Formula & Space group & Functional & WF [eV] \\
\hline
(010)-oriented Fe13Si2 surface & P-1 & r²SCAN & 4.3 \\
(11-20)-oriented Fe2Co2Al surface & R-3m & r²SCAN & 4.8 \\